compound	space group	case	theory	remark	result
rhombohedral perovskite LaAlO3	-	migration of the Si interstitial, path: the lowest for long-range travel, charge +4	PBEsol	rough, as the host's stress is far from linear; depends on the cell's size; a rival form or path lies close; not checked against measurements	pressure derivative of the migration barrier, dE_m/dP 5.7 Å³; ∂Em/∂ε_biax in the (001) plane, tensile strain positive 112 meV/%; lowest (signed) strain coefficient of the migration energy among orientations, under uniaxial tension along [100] -124 meV/%; largest (most positive) strain coefficient of the migration energy among orientations, under uniaxial tension along [100] 85 meV/%
wurtzite BeO	P63mc	Au migration by the interstitial mechanism, path: the lowest for long-range travel within one plane, charge +1	HSE06	a rival form or path lies close; not checked against measurements	pressure derivative of the migration barrier, dE_m/dP 1.8 Å³; ∂Em/∂ε_biax in the (001) plane, tensile strain positive 97 meV/%; lowest (signed) strain coefficient of the migration energy among orientations, under uniaxial tension along [100] 1 meV/%; largest (most positive) strain coefficient of the migration energy among orientations, under uniaxial tension along [100] 86 meV/%
B3 AlAs	-	migration of the Ag interstitial, path: the lowest for long-range travel, charge +1	PBEsol	a rival form or path lies close; not checked against measurements	pressure derivative of the migration barrier, dE_m/dP 4.4 Å³; ∂Em/∂ε_biax in the (001) plane, tensile strain positive -20 meV/%; lowest (signed) strain coefficient of the migration energy among orientations, under uniaxial tension along [110] -20 meV/%; largest (most positive) strain coefficient of the migration energy among orientations, under uniaxial tension along [110] 1 meV/%
alpha-quartz GeO2	No. 152	migration of the Br interstitial, path: the lowest for long-range travel along one line, charge -1	PBEsol	a rival form or path lies close; not checked against measurements	pressure derivative of the migration barrier, dE_m/dP 9.3 Å³; ∂Em/∂ε_biax in the (001) plane, tensile strain positive -48 meV/%; lowest (signed) strain coefficient of the migration energy among orientations, under uniaxial tension along [100] -51 meV/%; largest (most positive) strain coefficient of the migration energy among orientations, under uniaxial tension along [100] 5 meV/%
c-BN	-	migration of the Ni interstitial, path: the lowest for long-range travel, charge +2	PBEsol	a rival form or path lies close; not checked against measurements	pressure derivative of the migration barrier, dE_m/dP 1.8 Å³; minimum ∂Em/∂ε_biax over orientations, (001) plane, tensile strain positive -101 meV/%; maximum ∂Em/∂ε_biax over orientations, (001) plane, tensile strain positive -52 meV/%; lowest (signed) strain coefficient of the migration energy among orientations, under uniaxial tension along [110] -208 meV/%; largest (most positive) strain coefficient of the migration energy among orientations, under uniaxial tension along [110] 136 meV/%
hexagonal La2O3	No. 164	migration of the Pt interstitial, path: the lowest for long-range travel within one plane, charge 0	PBEsol	a rival form or path lies close; not checked against measurements	pressure derivative of the migration barrier, dE_m/dP -3.3 Å³; ∂Em/∂ε_biax in the (001) plane, tensile strain positive 23 meV/%; lowest (signed) strain coefficient of the migration energy among orientations, under uniaxial tension along [100] -35 meV/%; largest (most positive) strain coefficient of the migration energy among orientations, under uniaxial tension along [100] 41 meV/%
zinc-blende GaAs	F-43m	Se migration by the vacancy mechanism, path: the lowest for long-range travel, on As's site, paired with a vacancy of As, charge +2	HSE06	the pair may not be bound; a rival form or path lies close; the same calculation in r2SCAN missed its lab check	pressure derivative of the migration barrier, dE_m/dP 9.1 Å³; minimum ∂Em/∂ε_biax over orientations, (001) plane, tensile strain positive -148 meV/%; maximum ∂Em/∂ε_biax over orientations, (001) plane, tensile strain positive 120 meV/%; lowest (signed) strain coefficient of the migration energy among orientations, under uniaxial tension along [110] -107 meV/%; largest (most positive) strain coefficient of the migration energy among orientations, under uniaxial tension along [110] 66 meV/%
zinc blende GaP	-	vacancy-mediated S diffusion on the P sublattice, path: the lowest for long-range travel, charge -2	r2SCAN	a rival form or path lies close; not checked against measurements	pressure derivative of the migration barrier, dE_m/dP -4.2 Å³; minimum ∂Em/∂ε_biax over orientations, (001) plane, tensile strain positive 7 meV/%; maximum ∂Em/∂ε_biax over orientations, (001) plane, tensile strain positive 60 meV/%; lowest (signed) strain coefficient of the migration energy among orientations, under uniaxial tension along [110] -107 meV/%; largest (most positive) strain coefficient of the migration energy among orientations, under uniaxial tension along [110] 139 meV/%
zinc blende InP	No. 216	migration of the Ga interstitial, path: the lowest for long-range travel, charge +3	r2SCAN	this method missed its lab check	pressure derivative of the migration barrier, dE_m/dP 9.7 Å³; minimum ∂Em/∂ε_biax over orientations, (001) plane, tensile strain positive -58 meV/%; maximum ∂Em/∂ε_biax over orientations, (001) plane, tensile strain positive 3 meV/%; lowest (signed) strain coefficient of the migration energy among orientations, under uniaxial tension along [110] -29 meV/%; largest (most positive) strain coefficient of the migration energy among orientations, under uniaxial tension along [110] 24 meV/%
zinc blende ZnS	-	migration of the Ga interstitial, path: the lowest for long-range travel, charge +3	r2SCAN	a rival form or path lies close; not checked against measurements	pressure derivative of the migration barrier, dE_m/dP 2.9 Å³; minimum ∂Em/∂ε_biax over orientations, (001) plane, tensile strain positive -90 meV/%; maximum ∂Em/∂ε_biax over orientations, (001) plane, tensile strain positive 32 meV/%; lowest (signed) strain coefficient of the migration energy among orientations, under uniaxial tension along [110] -46 meV/%; largest (most positive) strain coefficient of the migration energy among orientations, under uniaxial tension along [110] 37 meV/%
fcc Au	-	vacancy-mediated Sn diffusion on the Au sublattice, path: the lowest for long-range travel	PBEsol	a rival form or path lies close; this method missed its lab check	pressure derivative of the migration barrier, dE_m/dP 2.8 Å³; minimum ∂Em/∂ε_biax over orientations, (111) plane, tensile strain positive -27 meV/%; maximum ∂Em/∂ε_biax over orientations, (111) plane, tensile strain positive -1 meV/%; lowest (signed) strain coefficient of the migration energy among orientations, under uniaxial tension along [100] -52 meV/%; largest (most positive) strain coefficient of the migration energy among orientations, under uniaxial tension along [100] 23 meV/%
Ta	Im-3m	In migration by the vacancy mechanism, path: the lowest for long-range travel, on Ta's site, paired with a vacancy of Ta	RPBE	a rival form or path lies close; the same calculation in PBEsol missed its lab check	pressure derivative of the migration barrier, dE_m/dP 0.4 Å³; minimum ∂Em/∂ε_biax over orientations, (110) plane, tensile strain positive -55 meV/%; maximum ∂Em/∂ε_biax over orientations, (110) plane, tensile strain positive 34 meV/%; lowest (signed) strain coefficient of the migration energy among orientations, under uniaxial tension along [100] -10 meV/%; largest (most positive) strain coefficient of the migration energy among orientations, under uniaxial tension along [100] 4 meV/%
alpha-Al2O3	R-3c	C migration by the interstitial mechanism, path: the lowest for long-range travel, charge +4	r2SCAN	depends on the cell's size; a rival form or path lies close; not checked against measurements	pressure derivative of the migration barrier, dE_m/dP 4.0 Å³; ∂Em/∂ε_biax in the (001) plane, tensile strain positive -302 meV/%; lowest (signed) strain coefficient of the migration energy among orientations, under uniaxial tension along [100] -195 meV/%; largest (most positive) strain coefficient of the migration energy among orientations, under uniaxial tension along [100] 5 meV/%
cuprite (Cu2O)	-	migration of the Ni interstitial, path: the lowest for long-range travel, charge +1	HSE06	a rival form or path lies close; not checked against measurements	pressure derivative of the migration barrier, dE_m/dP -6.9 Å³